Calculated properties

Neutral H at an interstitial site in Ge3STe2 in Cm (24-atom cell) was studied in DFT (PBE), where its calculated gap between the highest occupied and lowest unoccupied levels equals 0.000 eV. The neutral W self-interstitial in WSeTe in P-6m2 (24-atom cell) was studied in r2SCAN+rVV10, where its calculated gap between the highest occupied and lowest unoccupied levels equals 0.000 eV. I substituting for Te (site 4 of 5) in SnGe4Te5 in R3m (20% I) was studied in r2SCAN+rVV10, where its calculated gap between the highest occupied and lowest unoccupied levels equals 0.000 eV. Si-site As (site 3 of 11) in GeSi11 in P3m1 (1 in 33) was studied in DFT (LDA), where its calculated gap between the highest occupied and lowest unoccupied levels equals 0.000 eV. O-site P (next to 1 Ti and 2 Zr) in ordered Zr0.5Ti0.5O2 in Pmc21 (1 in 16) was studied in HSEsol, where its calculated gap between the highest occupied and lowest unoccupied levels equals 1.683 eV, its net spin magnetic moment per cell equals 1 μ_B and its largest on-site spin moment equals 0.441 μ_B. Sc-site Ti in ScInAlN3 in P-3m1 (1 in 8) was studied in PBE0, where its calculated gap between the highest occupied and lowest unoccupied levels equals 0.000 eV. Sn-site Bi in KSnAs in P63mc (1 in 8) was studied in DFT (PBEsol), where its calculated gap between the highest occupied and lowest unoccupied levels equals 0.000 eV. Within DFT (PBEsol), ordered In0.25Ga0.5Al0.25Sb in R3m is found to have a calculated gap between the highest occupied and lowest unoccupied levels of 0.000 eV. Se-site As (site 2 of 6) in MgCd2Se3 in P3m1 (1 in 18) was studied in mBJ, where its calculated gap between the highest occupied and lowest unoccupied levels equals 0.000 eV. P-site Ge (site 3 of 3) in ordered In0.6Ga0.4P0.6As0.4 in Cm (1 in 9) was studied in PBE+D3(BJ), where its calculated gap between the highest occupied and lowest unoccupied levels equals 0.000 eV. Mo-site Nb (site 2 of 4) in ordered MoS0.75Se1.25 in P3m1 (1 in 12) was studied in r2SCAN+D3(BJ), where its calculated gap between the highest occupied and lowest unoccupied levels equals 0.000 eV. Hg-site Ga in CdHg2Te3 in C2 (1 in 8) was studied in DFT (PBE), where its calculated gap between the highest occupied and lowest unoccupied levels equals 0.000 eV. tsumoite (bismuth monotelluride) was studied in DFT (LDA), where its calculated gap between the highest occupied and lowest unoccupied levels equals 0.134 eV. Within HSE03, Y4Bi3Sb in Pm-3m is found to have a calculated gap between the highest occupied and lowest unoccupied levels of 0.000 eV. Within DFT (LDA), P substituting for Se in HfZrS3Se in P3m1 (1 in 4) is found to have a calculated gap between the highest occupied and lowest unoccupied levels of 0.000 eV. Cd-site Ag in zinc blende cadmium(II) selenide in F-43m (1 in 16) was studied in hybrid DFT (HSE06) (remark: doubtful: the step to a band edge, which was taken from another method's bands, may not hold here), where its calculated gap between the highest occupied and lowest unoccupied levels equals 0.000 eV. Within TPSS, Ir-site Fe in iridium monosilicide in P213 (1 in 16) is found to have a calculated gap between the highest occupied and lowest unoccupied levels of 0.000 eV. Si-site Sb (site 2 of 2) in ordered Si0.5Ge0.5 in I212121 (1 in 16) was studied in GFN1-xTB (tight binding), where its calculated gap between the highest occupied and lowest unoccupied levels equals 0.000 eV. A neutral Rh-on-Sc antisite in B2 ScRh in Pm-3m (32-atom cell) was studied in r2SCAN+D3(BJ)-ATM (remark: doubtful: the moment doesn't fit the electron count, so bands are partly filled on this k-mesh), where its calculated gap between the highest occupied and lowest unoccupied levels equals 0.000 eV. Within DFT (LDA), Cu substituting for Pt in YPtBi in F-43m (25% Cu) is found to have a calculated gap between the highest occupied and lowest unoccupied levels of 0.000 eV. Within r2SCAN+rVV10, O-site P in anatase-type zirconium oxide (1 in 20) is found to have a calculated gap between the highest occupied and lowest unoccupied levels of 1.201 eV. Within PBE0, C-site N (site 2 of 2) in hafnium monocarbide in P63mc (1 in 16) is found to have a calculated gap between the highest occupied and lowest unoccupied levels of 0.000 eV. Neutral Li at an interstitial site in ordered NbAs0.5P0.5 in Cc (32-atom cell) was studied in DFT (r2SCAN), where its calculated gap between the highest occupied and lowest unoccupied levels equals 0.000 eV. P substituting for Se in a sheet of HfSeTe (1 in 12) was studied in BLYP, where its calculated gap between the highest occupied and lowest unoccupied levels equals 0.000 eV.